When the recoil ejection of Zr from the surface of hydroxylated monoclinic-ZrO2(-111) slab with 4.5 nm⁻² bridging OH (Zr atom 2.05 Å below the topmost atom, with 6 Zr-O bonds to the surface, recoil along the outward surface normal, 1.33 nm² cell, 0 K) is calculated with r2SCAN meta-GGA, the mean length of its Zr-O bonds to the surface (before the kick) is 2.13 Å, the Bader charge of the kicked Zr (before the kick) is 2.61 e and the mean Bader charge of the O bonded to it (before the kick) is -1.32 e.